Formula	Space group	Case	Functional	Result	experimental value
InGaS3	Cm	-	DFT-LDA	density 4.571 g/cm³; mean distance to the nearest neighbour 2.378 Å; lattice constant a 15.54 Å; lattice constant b 3.718 Å; lattice constant c 7.220 Å; β of the conventional cell 102.1 °	-
ferroelectric LiNbO3	R3c	-	DFT-LDA	density 4.830 g/cm³; mean distance to the nearest neighbour 1.908 Å; lattice constant a 5.072 Å; lattice constant c 13.69 Å; shortest distance from Nb to another atom 1.883 Å	density 4.64 g/cm³ (trigonal, X-ray density), a = 5.138, c = 13.848 Å (rhombohedral perovskite)
ordered PbS0.25Se0.75	Pm	pressure: 2 GPa	rev-vdW-DF2	density 8.244 g/cm³; mean distance to the nearest neighbour 3.001 Å; mean distance from the Pb site to its 3 nearest neighbours 3.012 Å	-
MoPtS4	P-6m2	-	PBE+D3(BJ)	density 6.475 g/cm³; mean distance to the nearest neighbour 2.421 Å; lattice constant a 3.245 Å; lattice constant c 11.79 Å; mean distance from the Pt site to its 6 nearest neighbours 2.419 Å	-
HfO6SiSn	P1	-	DFT (PBEsol)	density 5.014 g/cm³; mean distance to the nearest neighbour 1.761 Å; lattice constant a 5.299 Å; lattice constant b 5.304 Å; lattice constant c 5.478 Å; mean distance from the Sn site to its 4 nearest neighbours 1.976 Å	-
SiC (silicon carbide)	Amm2	-	DFT (PBE)	density 3.007 g/cm³; mean distance to the nearest neighbour 1.863 Å; lattice constant a 2.960 Å; lattice constant b 6.515 Å; lattice constant c 9.185 Å; mean distance from the C site to its 4 nearest neighbours 1.856 Å	SiC (α (6H), P63mc): density 3.2 g/cm³
AgMn4O8	R-3m	-	DFT (PBEsol)	density 4.803 g/cm³; mean distance to the nearest neighbour 1.947 Å; lattice constant a 5.660 Å; lattice constant c 17.03 Å; mean distance from the Ag site to its 6 nearest neighbours 2.454 Å	-
GaAlNSb	Pmm2	-	DFT (PBE)	density 5.084 g/cm³; mean distance to the nearest neighbour 2.159 Å; lattice constant a 3.260 Å; lattice constant b 4.063 Å; lattice constant c 5.732 Å; mean distance from the N site to its 4 nearest neighbours 2.028 Å	-